First-principles data

When a random substitutional alloy of Mn3Ni0.75Cu0.25N (Pm-3m) is calculated with r2SCAN, the mean abs. μ_spin in Mn spheres is 3.05 Bohr magnetons and the mean abs. μ_spin in Ni spheres is 0.46 Bohr magnetons. When a (0001)-oriented surface of Zr2VMo3 (R-3m) (terminated by Zr over V and, on the other side, terminated by 3 Mo over Zr) is calculated with r2SCAN, the mean surface energy γ is 2.80 J/m^2 and the mean direction-averaged surface stress (tensile positive) is 2.1 N/m.